YAuGe in P63mc was studied in r2SCAN + SOC (remark: The undoped crystal's own electrons and holes change the coefficient by 10 μV/K or more up to 10²⁰ per cm³ at 300 K, up to 10²⁰ at 600 K and up to 10²⁰ at 900 K, and the second set's often at heavier doping and lower temperature too. Those values, of which some even have their sign reversed, hang on the overlap, and on giving electrons and holes the same relaxation time. r2SCAN can close a real gap. HSE06 gives these bands no gap), where its intrinsic electrical conductivity divided by the relaxation time at 300 K equals 25 ×10¹⁸ per Ω m s, its intrinsic electrical conductivity divided by the relaxation time at 600 K equals 31 ×10¹⁸ per Ω m s and its intrinsic electrical conductivity divided by the relaxation time at 900 K equals 38 ×10¹⁸ per Ω m s.
pyrochlore Tl2Mn2O7 (T = 300 K) was studied in r2SCAN+U, where its lattice thermal conductivity κ_L equals 3.3 W/(m K), its phonon thermal conductivity of the isotopically pure crystal equals 3.3 W/(m K), its lattice contribution to the thermal conductivity with 100 nm grains equals 2.6 W/(m K), its lattice thermal diffusivity α_L equals 1.1 mm²/s, its volumetric heat capacity at constant volume equals 2.88 MJ/(m³ K) and its anharmonic phonon line width in % of frequency (heat-capacity-weighted average) equals 3.4.
triclinic barium pyrovanadate in No. 2 (T = 300 K) was studied in r2SCAN, where its lattice thermal conductivity κ_L equals 1.1 W/(m K), its phonon thermal conductivity of the isotopically pure crystal equals 1.1 W/(m K), its lattice contribution to the thermal conductivity with 100 nm grains equals 0.97 W/(m K), its lattice thermal diffusivity α_L equals 0.57 mm²/s, its volumetric heat capacity at constant volume equals 1.93 MJ/(m³ K) and its anharmonic phonon line width in % of frequency (heat-capacity-weighted average) equals 3.5.
rhombohedral Li2BaMg2Ge2 in No. 166 was studied in r2SCAN + SOC (remark: The undoped crystal's own electrons and holes change the coefficient by 10 μV/K or more up to 10²⁰ per cm³ at 300 K, up to 10²⁰ at 600 K and up to 10²⁰ at 900 K, and the second set's often at heavier doping and lower temperature too. Those values, of which some even have their sign reversed, hang on the overlap, and on giving electrons and holes the same relaxation time. r2SCAN can close a real gap. HSE06 gives these bands no gap), where its carrier concentration n = p in the undoped material at 300 K equals 6.8e+19 cm⁻³, its carrier concentration n = p in the undoped material at 600 K equals 1e+20 cm⁻³ and its carrier concentration n = p in the undoped material at 900 K equals 1.6e+20 cm⁻³.
Within r2SCAN and r2SCAN+rVV10, BaSr3Sb2O in I4mm is found to have a static dielectric constant of 17.2.
Within r2SCAN, orthorhombic HoPS in No. 62 (T = 600 K) is found to have a lattice thermal conductivity κ_L of 3.1 W/(m K), a phonon thermal conductivity of the isotopically pure crystal of 3.1 W/(m K), a lattice contribution to the thermal conductivity with 100 nm grains of 2.6 W/(m K), a lattice thermal diffusivity α_L of 1.5 mm²/s, a volumetric heat capacity at constant volume of 2.06 MJ/(m³ K) and an anharmonic phonon line width in % of frequency (heat-capacity-weighted average) of 2.0.
Electron carriers in tetragonal gold monochloride in No. 141 was studied in r2SCAN + SOC, where its peak relaxation-time-normalized power factor at 300 K with S at least 100 μV K⁻¹ in absolute value equals 1.6 ×10¹⁰ W/(m K² s) and its peak relaxation-time-normalized power factor at 600 K with S at least 100 μV K⁻¹ in absolute value equals 4.5 ×10¹⁰ W/(m K² s).
hexagonal La3AuSiS7 in No. 173 was studied in r2SCAN, where its frequency of the highest polar LO mode equals 554 cm-1.
Within r2SCAN, orthorhombic MgAlBO4 in No. 62 (T = 600 K) is found to have a lattice thermal conductivity κ_L of 8.8 W/(m K), a phonon thermal conductivity of the isotopically pure crystal of 9.0 W/(m K), a lattice contribution to the thermal conductivity with 100 nm grains of 7.1 W/(m K), a lattice thermal diffusivity α_L of 2.2 mm²/s, a volumetric heat capacity at constant volume of 4.09 MJ/(m³ K) and an anharmonic phonon line width in % of frequency (heat-capacity-weighted average) of 2.3.
BaAlGeH in P3m1 was studied in r2SCAN, where its 1D u_rms(Ba) at 298 K equals 0.094 Å, its 1D u_rms(Al) at 298 K equals 0.089 Å, its 1D u_rms(Ge) at 298 K equals 0.093 Å and its 1D u_rms(H) at 298 K equals 0.150 Å.
Positive charge carriers (holes) in tetragonal Y2VO4(PO4) in No. 119 was studied in HSE06 + SOC, where its Seebeck coefficient S at T = 300 K and doping concentration 1e+18 cm⁻³ equals 712 μV/K, its Seebeck coefficient S at T = 300 K and doping concentration 1e+19 cm⁻³ equals 514 μV/K, its Seebeck coefficient S at T = 300 K and doping concentration 1e+20 cm⁻³ equals 317 μV/K and its Seebeck coefficient S at T = 300 K and doping concentration 1e+21 cm⁻³ equals 140 μV/K.
Sr2RhF7 in P21/c was studied in r2SCAN, where its rms displacement of Sr along the a axis at 298 K equals 0.105 Å, its rms displacement of Sr along the b axis at 298 K equals 0.098 Å, its rms displacement of Sr along c at 298 K equals 0.098 Å, its rms displacement of Rh along the a axis at 298 K equals 0.079 Å, its rms displacement of Rh along the b axis at 298 K equals 0.083 Å and its rms displacement of Rh along c at 298 K equals 0.084 Å.